First-principles data

RPBE run on one adsorbed Sb atom on an Nb(110) substrate (remark: the same calculation in r2SCAN+rVV10 missed its lab check on barriers) finished: ΔE_hop, easy direction = 0.360 eV
DFT (r2SCAN) run on amorphous In-Ga oxide (In:Ga = 2:1), O atom (bonded to 3 In and 1 Ga; 2.85 Å from the defect) at an O vacancy holding two H (charge +2; as one H on metal and a hydroxyl; the missing O was bonded to 1 In and 2 Ga; nearest metals Ga at 1.8 Å, Ga at 2.0 Å, In at 2.6 Å, In at 3.3 Å and In at 3.3 Å) (remark: such values missed their lab check; a learned potential made the glass; includes a lasting rearrangement of the glass) finished: ¹⁷O C_Q = 2.19 MHz, EFG asymmetry parameter η = 0.39
ωB97M-V/SMD//B3LYP-D4 run on the third transition state in the aqueous oxidation of the Si-Si bond of SiF3-SiH3 (a cluster model of silicon) by H2O2 with F⁻, 3 further explicit waters, etchant at 1 mol/L, its parts already together, multistep oxidation; at this point: Si-O forms, Si-Si breaks, O-O breaks and H transfer finished: Wiberg bond index of the Si–Si bond to the leaving group = 0.64, intrinsic atomic orbital (IAO) charge on the Si center = 1.72 e, IAO atomic charge on the departing Si atom = 0.26 e
RPBE on r2SCAN geometries run on Ni2Si (dinickel silicide) [#62], vanadium at the silicon position (remark: not checked against measurements) finished: heat of solution of vanadium (references: bulk V and bulk Si) = 1.45 eV
optB88-vdW//rev-vdW-DF2 run on reaction AlH(CH3)2* → AlH(CH3)* + CH3* on Al/Ni-terminated NiAl(110) precovered with 3.0 Me-amd per nm², 1.64 nm² cell, Me-amd: N,N'-dimethylacetamidinate (remark: the same calculation in rev-vdW-DF2 missed its lab check on clean surfaces' barriers; the barrier may be too high, as the path starts above the reactants' lowest state; the layer rearranges into a higher form than its reference, and a lower one may exist) finished: reaction barrier measured from the adsorbed reactant = 0.67 eV, transition-state energy relative to the separately adsorbed products = 0.99 eV, transition-state energy referenced to the vapor-phase reactant = -0.23 eV
DD-PBE0 on HSE06 geometries run on AlN (aluminum nitride), Mg(Al)–Zn(Al) complex, charge -1, spin 1/2, about Cs symmetry, nucleus: Zn with 4 N at 1.97 to 2.11 Å, part of the defect, 2.11 Å from the atom with the most spin finished: ⁶⁷Zn quadrupolar coupling constant C_Q = 39.7 MHz, integrated spin magnetization in the atom's Voronoi volume = 0.050 electrons
HSE06 on r2SCAN geometries run on amorphous oxide with a metal composition of In:Ga:Zn = 2:3:1, O atom (bonded to 1 In and 3 Ga; 3.83 Å from the defect) at interstitial H (charge -1; as H on metal; nearest metals Ga at 1.5 Å, Ga at 2.5 Å, Ga at 2.7 Å, In at 2.9 Å and In at 3.2 Å) (remark: such values missed their lab check; a learned potential made the glass; usually not the lowest form at this charge) finished: ¹⁷O C_Q = 4.69 MHz
harmonic transition-state theory on optB88-vdW//rev-vdW-DF2 run on the reaction Rh(acac)3* → Rh(acac)2* + acac* on Al/Rh-terminated RhAl(110), acac: acetylacetonate (remark: the same calculation in rev-vdW-DF2 missed its lab check on barriers; the barrier may be far too high, as the path may not begin at the reactant's lowest pose; DFT didn't follow the whole path) finished: log10(k_f/s⁻¹) at 200 °C = 4.4, log10(k_f/s⁻¹) at 300 °C = 6.2, log10(k_f/s⁻¹) at 400 °C = 7.4
r2SCAN+rVV10 run on Si(111), with one Cl on each top Si atom, etch step F(g) → F (on the site's own Si), with none of the surface's bonds parted (the first reaction of F• near the Si-Si back bond of (*Si)3SiCl), 1.15 nm² cell (remark: not checked against measurements; its electronic state is in doubt) finished: ΔE_rxn (separated reactants → product) = -2.97 eV
HSE06-D3(BJ)//r2SCAN+rVV10 with a CCSD(T) cluster correction run on amorphous SiO2 with 2.1 OSiMe3 and 2.1 OH per nm², etch step (*O)3Si(OSi(CH3)3) + H2O(g) → (*O)3Si(OH) + Si(CH3)3(OH)(g) (H2O replacing OSi(CH3)3), at the Si that starts bonded to O at 1.59, O at 1.61, O at 1.65 and O at 1.65 Å, whose 1.59 Å bond breaks, 1.45 nm² cell (remark: r2SCAN+rVV10 missed its lab check on barriers; one patch of a glass that a learned potential made; one site of one small amorphous model) finished: ΔE‡ relative to the adsorbed reactants = 1.37 eV, transition-state energy relative to the separated reactants = 1.09 eV, reverse barrier from the adsorbed products = 1.25 eV, max(E_later − E_earlier) over all pairs of states on the reaction pathway, desorption included = 1.37 eV
PBE0-D3(BJ)/SMD//B3LYP-D4 with no outer waters run on complexation of [Ru(H2O)6]²⁺ by C10H12N2O8⁴⁻ in aqueous solution, forming [Ru(C10H12N2O8)(H2O)]²⁻ and releasing 5 H2O, ligand, in any protonation state: ethylenediaminetetraacetate (remark: the same calculation in ωB97M-V/SMD missed its lab check; the method's mean absolute error on like measurements is 10.0 log units) finished: log10 of the stability constant at 25 °C = 56.5
RPBE run on Si diffusion along the fcc Al Σ3[1-10](112) STGB (remark: the same calculation in r2SCAN missed its lab check) finished: sum of migration energy along [1-10] and any defect formation energy = 0.65 eV, sum of migration energy along [11-1] and any defect formation energy = 0.99 eV, activation energy difference relative to bulk diffusion, along the easiest direction = -0.46 eV, activation energy in the easiest direction minus the bulk value, plus the segregation energy = -0.61 eV